r2SCAN meta-GGA gives La3O4 (P-3m1, trigonal) a net magnetization of 0.00 μ_B/atom.